First-principles data

DFT-r2SCAN run on amorphous InGaZnO4, O atom (bonded to 2 In and 1 Ga; 3.06 Å from the defect) at an O vacancy (charge 0; the missing O was bonded to 1 In and 2 Ga; nearest metals Ga at 1.6 Å, Ga at 1.8 Å, In at 2.3 Å, Zn at 2.9 Å and Zn at 3.0 Å) (remark: such values missed their lab check; a learned potential made the glass) finished: ¹⁷O quadrupole coupling constant (C_Q) = 4.32 MHz, EFG asymmetry parameter η = 0.82
LAK on r2SCAN geometries run on amorphous In-Ga-Zn-O (In:Ga:Zn = 1:3:2), O atom (bonded to 1 In and 3 Zn; 3.08 Å from the defect) at an O vacancy holding two H (charge +2; as one H on metal and a hydroxyl; the missing O was bonded to 2 Ga and 1 Zn; nearest metals Ga at 1.7 Å, Zn at 1.9 Å, Ga at 2.5 Å, Ga at 3.1 Å and In at 3.5 Å) (remark: such values missed their lab check; a learned potential made the glass) finished: ¹⁷O quadrupole coupling constant (C_Q) = 1.77 MHz
HSE06 on r2SCAN geometries run on amorphous In-Ga-O with In:Ga = 1:1, O atom (bonded to 3 In and 1 Ga; 3.26 Å from the defect) at an O vacancy holding one H (charge -1; as H on metal; the missing O was bonded to 1 In and 2 Ga; nearest metals Ga at 1.9 Å, Ga at 2.1 Å, In at 2.2 Å, In at 3.5 Å and Ga at 3.7 Å) (remark: such values missed their lab check; a learned potential made the glass; metals trap two of the electrons, and in HSE06 such forms are almost never as stable as charge +1) finished: ¹⁷O quadrupole coupling constant (C_Q) = -1.95 MHz
DFT-r2SCAN run on amorphous In-Ga-Zn-O (In:Ga:Zn = 2:2:1), O atom (bonded to 1 In, 2 Ga and 1 Zn; 3.40 Å from the defect) at interstitial H (charge -1; as a hydroxyl; nearest metals Ga at 2.4 Å, Zn at 2.4 Å, Ga at 2.6 Å, In at 2.8 Å and Zn at 2.9 Å) (remark: such values missed their lab check; a learned potential made the glass; it may ionize in a larger cell; metals trap two of the electrons, and in HSE06 such forms are almost never as stable as charge +1) finished: ¹⁷O quadrupole coupling constant (C_Q) = -3.21 MHz, EFG asymmetry parameter η = 0.79
HSE06 on r2SCAN geometries run on amorphous In-Ga-Zn oxide (In:Ga:Zn = 3:1:2), O atom (bonded to 3 In and 1 Zn; 3.77 Å from the defect) at an O vacancy holding two H (charge +2; as one H on metal and a hydroxyl; the missing O was bonded to 2 In and 1 Ga; nearest metals Ga at 1.8 Å, In at 2.2 Å, In at 2.4 Å, Ga at 3.4 Å and Zn at 3.5 Å) (remark: such values missed their lab check; a learned potential made the glass; the sign means little, as η is near 1) finished: ¹⁷O quadrupole coupling constant (C_Q) = 3.04 MHz
DFT-r2SCAN run on amorphous In-Zn-O with In:Zn = 2:1, O atom (bonded to 3 In at 2.07 to 2.11 Å), defect-free, quenched sample 2 (remark: such values missed their lab check; a learned potential made the glass) finished: ¹⁷O quadrupole coupling constant (C_Q) = 2.65 MHz, EFG asymmetry parameter η = 0.53
LAK on r2SCAN geometries run on amorphous In-Ga-Zn-O (In:Ga:Zn = 2:1:1), O atom (bonded to 1 In and 2 Ga at 1.83 to 2.10 Å), defect-free, quenched sample 3 (remark: such values missed their lab check; a learned potential made the glass) finished: ¹⁷O quadrupole coupling constant (C_Q) = 4.62 MHz
LAK on r2SCAN geometries run on amorphous In-Ga oxide (In:Ga = 2:1), O atom (bonded to 2 In and 1 Ga; 3.93 Å from the defect) at interstitial H (charge +1; as a hydroxyl; nearest metals In at 2.6 Å, In at 2.6 Å, In at 2.9 Å, In at 3.2 Å and Ga at 3.4 Å) (remark: such values missed their lab check; a learned potential made the glass) finished: ¹⁷O quadrupole coupling constant (C_Q) = 3.28 MHz
DFT-r2SCAN run on amorphous In-Ga-Zn-O (In:Ga:Zn = 1:1:2), O atom (bonded to 1 In and 3 Zn; 3.15 Å from the defect) at an O vacancy (charge 0; the missing O was bonded to 1 Ga and 3 Zn; nearest metals Ga at 1.4 Å, Zn at 1.7 Å, Zn at 2.0 Å, Zn at 2.2 Å and In at 2.9 Å) (remark: such values missed their lab check; a learned potential made the glass) finished: ¹⁷O quadrupole coupling constant (C_Q) = 2.08 MHz, EFG asymmetry parameter η = 0.86
HSE06 on r2SCAN geometries run on amorphous In-Ga-Zn oxide (In:Ga:Zn = 1:2:1), O atom (neighbours Ga at 1.89 Å (which has 4 O), Zn at 2.06 Å (4 O), In at 2.11 Å (5 O), In at 2.54 Å (6 O); 3.25 Å from the defect) at interstitial H (charge -1; as H on metal; nearest metals Zn at 1.5 Å, Ga at 2.1 Å, In at 3.3 Å, Zn at 3.4 Å and Ga at 3.5 Å) (remark: such values missed their lab check; a learned potential made the glass; usually not the lowest form at this charge; includes a lasting rearrangement of the glass) finished: ¹⁷O quadrupole coupling constant (C_Q) = 3.62 MHz, EFG asymmetry parameter η = 0.56
DFT-r2SCAN run on amorphous Ga-Zn-O with Ga:Zn = 5:1, O atom (bonded to 3 Ga; 2.55 Å from the defect) at an O vacancy holding one H (charge -1; as H on metal; the missing O was bonded to 3 Ga; nearest metals Ga at 1.6 Å, Ga at 1.8 Å, Ga at 2.1 Å, Ga at 3.4 Å and Ga at 3.4 Å) (remark: such values missed their lab check; a learned potential made the glass; metals trap two of the electrons, and in HSE06 such forms are almost never as stable as charge +1) finished: ¹⁷O quadrupole coupling constant (C_Q) = 6.21 MHz, EFG asymmetry parameter η = 0.10
LAK on r2SCAN geometries run on amorphous In-Ga-Zn oxide (In:Ga:Zn = 3:2:1), O atom (bonded to 3 Ga; 2.39 Å from the defect) at an O vacancy holding one H (charge -1; as H on metal; the missing O was bonded to 2 In and 2 Ga; nearest metals In at 2.0 Å, In at 2.3 Å, Ga at 2.3 Å, Ga at 2.3 Å and In at 2.9 Å) (remark: such values missed their lab check; a learned potential made the glass; it may ionize in a larger cell; metals trap two of the electrons, and in HSE06 such forms are almost never as stable as charge +1) finished: ¹⁷O quadrupole coupling constant (C_Q) = 5.05 MHz